Simulation summary

formula; space group; system; method; remark; result
Sn2S2TeSe; P3m1; neutral Sn vacancy (site 4 of 4), 36-atom cell, from the pure elements; PET-OMat-S (machine-learned potential); doubtful: it includes the strain energy of another functional's geometry; formation energy 0.68 eV
orthorhombic TiVO4; Cmmm, #65; -; DFT (PBE); -; volume 10.4 Å³ per atom